Simulation summary

Formula & Case & Functional & Remark & Result \\
\hline
a-InGaZnO (In:Ga:Zn = 1:2:1) & In atom (neighbours O at 2.03, 2.10, 2.13, 2.23 and 2.31 Å; nearest metal Ga at 2.86 Å; 4.9 Å from the defect) at an O vacancy holding one H (charge 0; as H on metal; the missing O was bonded to 1 In and 2 Ga; nearest metals Ga at 1.9 Å, In at 2.1 Å, Ga at 2.6 Å, Zn at 2.7 Å and In at 3.3 Å) & HSE06 on r2SCAN geometries & a learned potential made the glass; this form is never the stable one in HSE06 & s-like net spin within the atom's PAW radius 0.003 electrons; p-projected spin density integrated over the atomic PAW sphere 0.003 electrons; n$_d$↑ − n$_d$↓ in the atom's PAW sphere 0.001 electrons \\
a (001) superlattice of rutile TiO2 and HfO2 & 1 and 1 cation planes in turn, stress-free, space group Cmm2 & r2SCAN+rVV10 & not checked against measurements & oxygen character of the valence-band-edge states 0.99; proportion of the conduction band edge derived from titanium states 0.81; proportion of the conduction band edge derived from hafnium states 0.11; proportion of the conduction band edge derived from oxygen states 0.08 \\